Within DFT-r2SCAN, the neutral Bi vacancy in trigonal Hf6SiBi2 (P31m, no. 157) (27-atom cell) is found to have a density of states within about 0.4 eV of the Fermi level of 0.553 states/eV per atom.
Ir on the Ge site in wurtzite-derived MgGeN2 (1 in 8) was studied in MS2 (remark: doubtful: it includes the strain energy of another functional's geometry), where its substitution energy equals 5.09 eV.
Fe on the Pt site in a sheet of PtS2 (8.33% Fe) was studied in DFT-r2SCAN, where its computed widest gap near the Fermi level equals 0.716 eV and its computed gap between filled and empty levels equals 0.000 eV.
The (010) surface plane of orthorhombic CsNa2F3 (Immm, no. 71) (9.1 Å film) was studied in HSE12s, where its computed band gap equals 7.13 eV.
Within r2SCAN+D3(BJ), the (100) surface plane of orthorhombic Y2CuSe (Cmcm, no. 63) (7.7 Å film) is found to have a surface energy of 1.47 J/m².
Ti on the Ir site in pyrite IrO2 (1 in 16) was studied in PBEsol+DMFT, where its largest lasting moment of a d shell in the paramagnet equals 0.020 μB and its largest instantaneous moment of a d shell equals 1.147 μB.
Within DFT-r2SCAN, tetragonal V3Cr2Ru (P4/mmm, no. 123) is found to have a lattice constant a of 2.921 Å, a lattice constant c of 8.813 Å, a density of 7.906 g/cm³, a mean distance to the nearest neighbour of 2.515 Å and a shortest distance between two atoms of 2.495 Å.
A neutral Ti antisite on the Zr site in trigonal ordered Zr0.5Ti0.5N (P-3m1, no. 164) (32-atom cell, from the pure elements) was studied in DFT-r2SCAN, where its defect formation energy equals 0.16 eV.
Within DFT-r2SCAN, a neutral Al antisite on the In site in tetragonal MgInAl (P4/nmm, no. 129) (54-atom cell) (remark: doubtful) is found to have a density of states within about 0.4 eV of the Fermi level of 0.441 states/eV per atom.
Within SevenNet-l3i5 (machine-learned potential), Sn on the In site (next to 2 As and 2 P) in monoclinic In2Ga4PAs5 (Cm, no. 8) (1 in 6) is found to have a substitution energy of 0.48 eV.
Y2Pd6B (R-3m) was studied in DFT-PBEsol, where its density of states within about 0.2 eV of the Fermi level equals 0.438 states/eV per atom.
Co2Zr3Si4 (C2/m) was studied in r2SCAN+rVV10, where its energy of formation equals -0.82 eV per atom.
The neutral Mg vacancy in hexagonal Mg3RhPd2Ga3 (P-62m, no. 189) (27-atom cell) was studied in DFT-r2SCAN (remark: doubtful: the cells may differ in a second way, such as a distortion that only some of them made, so their differences needn't come from the stated change), where its density of states within about 0.4 eV of the Fermi level equals 0.346 states/eV per atom.
Within PET-OMat-S (machine-learned potential), neutral interstitial Cu in orthorhombic Cd6SSe2Te3 (Pmm2, no. 25) (24-atom cell, from the pure elements) is found to have a defect formation energy of 1.25 eV.
Within DFT-r2SCAN, the (110) surface plane of cubic IrIn2 (Fm-3m, no. 225) (4.5 Å film) is found to have a surface energy of 1.11 J/m².
Within DFT-PBEsol, ScInSi2O7 (C2) is found to have a density of 4.197 g/cm³, a mean distance to the nearest neighbour of 1.720 Å, a lattice constant a of 6.571 Å, a lattice constant b of 8.582 Å, a lattice constant c of 4.717 Å and a β of the conventional cell of 102.7 °.
monoclinic Sc3In2Se6 (C2/m, no. 12) was studied in SevenNet-0 (machine-learned potential), where its bulk modulus equals 29 GPa.
Within DFT (LDA), a freestanding sheet of monoclinic ZrSn2S5Se (Cm, no. 8) (1 layer) is found to have a mean electron mass of 0.60 electron masses.
The (100) surface of BaGaAl (P4/nmm) (6.7 Å film) was studied in N12-SX (remark: doubtful), where its work function equals 2.71 eV.
Within r2SCAN+SOC, tetragonal ZrIn2 (I41/amd, no. 141) is found to have a density of states within about 0.4 eV of the Fermi level of 0.368 states/eV per atom.
The (101) surface of Sc2Cu2Sn (P4/mbm) (7.8 Å film) was studied in DFT-r2SCAN, where its work function equals 3.18 eV.
Within DFT-PBEsol, orthorhombic TiNbCo2Pt2Al2 (C222, no. 21) is found to have a density of states within about 0.4 eV of the Fermi level of 0.678 states/eV per atom, a spin polarisation near the Fermi level of 22.63 %, a shear modulus (Hill average) of 56.76 GPa, a Young's modulus (Hill average) of 155.8 GPa, a highest zone-centre vibration of the computed cell of 375.4 cm⁻¹ and a largest spin moment on one atom of 0.452 μB.
Within r2SCAN+rVV10, tetragonal Tl4NiPtBr8 (I4/mmm, no. 139) (remark: doubtful: it includes the strain energy of another functional's geometry) is found to have an energy of mixing from Tl2PtBr4 and Tl2NiBr4 in the P4/mmm structure of -0.884 meV/atom.
Within DFT-PBEsol, the (100) surface plane of orthorhombic KPdH (Cmcm, no. 63) (10.9 Å film) is found to have a computed band gap of 0.59 eV.